tetragonal GeP2PbPt10 (#139) was studied in DFT-HSE06 (remark: doubtful: the cell and its end members may not have kept one structure), where its Pt5PbP–Pt5GeP mixing energy (P4/mmm endmembers as reference) equals 12.03 meV/atom.